Within hybrid DFT (HSE06), Y3ZnGa3Ge2 (P-62m) is found to have a calculated E_gap of 0.00 eV.

Within hybrid DFT (HSE06), Zn2Ge2P3Sb (C2) (-3.6% strain applied along the [010] axis) is found to have a calculated E_gap of 1.30 eV.